DFT results

| Crystal | Method | Remark | Result |
|---|---|---|---|
| cubic ZrOS(110) covered by hexagonal ZrB2(10-11) | r2SCAN+rVV10 | - | shortest interfacial contact distance 1.92 Å; interface dipole barrier -0.37 eV |
| fcc Ni(100) covered by tetragonal HfO2(001) | r2SCAN+rVV10 | an idealized interface; this method failed its lab check | inverse areal capacitance of the interface with ions held fixed -0.3 m²/F; interface contribution to EOT (frozen ions) -0.1 Å |